{"compound": "α-cristobalite SiO₂(101) with a single-silanol density of 4.9 nm⁻²", "system": "band of the O-H stretch of OH bonded to Si (one mode per cell) at the reacting site before the step In-O-H* + HfCl4 → In-O-HfCl3* + HCl (earlier: InMe3 binds at O-H and loses Me as CH4, then H2O replaces the grafted group's Me with OH, releasing CH4 (twice)), simulation cell of 1.6 nm²", "method": "DFT (PBEsol)", "remark": "not checked against measurements; rough, from few k-points", "total in-plane IR intensity per cell (both components added) [km/mol]": 410}